Computed values

Within PBE+D3(BJ), HfZrVS6 [P3m1] is found to have a net magnetic moment of 0.11 μB/atom. Mn3PF12 [Im-3m] was studied in PBE+U, where its net magnetic moment equals 0.88 μB/atom.